DFT results

We ran r2SCAN on La₅Ni₂Cu₅ [C2/m, No. 12] and found that its density is 6.96 g/cm^3, its formation energy with respect to competing phases is 45 meV atom⁻¹, its atomization energy per atom is 4.20 eV per atom and its DOS at EF is 0.75 per eV per atom.
We ran r2SCAN on YAgCr2O8 [I-4m2] and found that its density is 4.44 g/cm^3, its formation energy with respect to competing phases is 1 meV atom⁻¹ and its atomization energy per atom is 5.16 eV per atom.
We ran r2SCAN+rVV10 on Ga₄Te [I4/m, No. 87] and found that its density is 6.43 g/cm^3, its formation energy with respect to competing phases is 335 meV atom⁻¹, its atomization energy per atom is 2.76 eV per atom and its DOS at EF is 0.37 per eV per atom.
When Sc₇Au₂Se₂ [Imm2, No. 44] is calculated with r2SCAN, the density is 6.15 g/cm^3, the formation energy with respect to competing phases is 32 meV atom⁻¹, the atomization energy per atom is 4.67 eV per atom and the DOS at EF is 0.69 per eV per atom.